Computed values

At the DFT-HSE06 level, a cubic LaYRhCu(110) slab (F-43m) (film thickness 12.3 Å) shows a vacuum work function of 2.80 eV. According to DFT-r2SCAN, the (100) surface of stannite Cu2CdGeSe4 (I-42m) (14.3 Å film) has a mean nearest-neighbour (NN) spacing of 2.387 angstrom, a z_max − z_min of the slab's atomic positions of 14.57 angstrom and a min. internuclear distance of 2.248 angstrom. At the DFT-r2SCAN level, Au_Pd in A15 Ti3Pd (1-in-8 replacement) shows a DOS near E_F (about ±0.4 eV) of 1.220 states/eV per atom. According to HSE06+D3(BJ), an ultrathin sheet of rhombohedral NpO2F2 (R-3m) (2L) has a valence band maximum below the vacuum level of 9.63 eV. At the DFT-r2SCAN level, a tetragonal MgInAl(100) slab (P4/nmm) (film thickness 9.3 Å) shows a vacuum work function of 3.96 eV. According to DFT (LDA), neutral Bi_Se (site 2 of 2) in orthorhombic HBiSe2O6 (Cmc2_1) (60-site supercell) has a calculated largest gap near E_F of 2.801 eV and a calculated HOMO-LUMO gap of 0.119 eV. According to PET-OMat-S (machine-learned potential), neutral V_Pt in tetragonal PtAl4Si (P4/mmm) (24-atom supercell, referenced to the pure elements) has an E_form of 4.42 eV. According to MACE-MPA-0 (machine-learned potential), orthorhombic Rh8FeCo (Cmmm) has an arithmetic mean of the Voigt and Reuss shear moduli of 129.1 GPa, a Hill-averaged Young's modulus of 329.8 GPa, a maximum zone-centre phonon frequency ω_max of the modelled cell of 224.5 cm⁻¹, an excess enthalpy over a mechanical mixture of I4/mmm Rh4Co and I4/mmm Rh4Fe of -6.795 meV atom⁻¹, a Hill-averaged Poisson ratio of 0.278 and a longitudinal sound speed in the polycrystalline material of 6.088 km s⁻¹. According to DFT-HSE06, orthorhombic SrCaPt2Al6 (Amm2) has a bulk modulus B of 81 GPa. At the r²SCAN+rVV10 level, Sb_Te in monoclinic Cu2HgGeS3Te (Cm) (1-in-4 replacement) (remark: doubtful: the moment doesn't fit the electron count, so bands are partly filled on this k-mesh) shows a total magnetic moment per cell of 0.826 Bohr magnetons and a largest local magnetic moment (spin contribution) of 0.139 Bohr magnetons. At the SCAN+rVV10 level, neutral V_Sb (next to 4 In) in trigonal InAl2As2Sb (P3m1) (48-atom supercell, referenced to the pure elements) (remark: doubtful: it includes the strain energy of another functional's geometry) shows an E_form of 0.60 eV. At the DFT-r2SCAN level, tetragonal Ba2MoS4 (I4/mmm) shows a DOS near E_F (about ±0.4 eV) of 0.438 states/eV per atom. At the DFT-HSE06 level, an orthorhombic Mg3S2Se(100) slab (Immm) (film thickness 5.6 Å) shows a surface energy σ of 1.04 J/m^2. According to DFT-r2SCAN, tetragonal VMo2Mn3 (P4/mmm) (remark: doubtful: the cells may be in different spin or electronic states, so their differences needn't come from the stated change) has a mean atomic volume of 14.0 Å3/atom. According to DFT-PBEsol, tetragonal Fe5Pt3Ni2 (P4/mmm) has a lattice parameter a of 2.631 angstrom and a lattice constant c of 17.98 angstrom. At the DFT-r2SCAN level, Sn_Ga in tetragonal ScRu2Ga2 (P4/mbm) (1-in-12 replacement) shows a lattice parameter a of 7.130 angstrom, a lattice constant c of 3.026 angstrom, an average bond length at the dopant site (11 nearest neighbors) of 2.778 angstrom and a volume change per atom of 1.699 %.